compound	case	theory	remark	principal ⁸⁹Y hyperfine value (smallest in size) [MHz]	principal ⁸⁹Y hyperfine value (middle in size) [MHz]	principal ⁸⁹Y hyperfine value (largest in size) [MHz]
cubic Y$_2$O$_3$	O-site N, charge 0, spin 1/2, about C1 symmetry, nucleus: Y with 5 O at 2.22 to 2.33 Å and 1 N at 2.42 Å, 2.42 Å from the atom with the most spin	HSE06	the isotropic part lacks core polarization	-20.2	-20.3	-43.2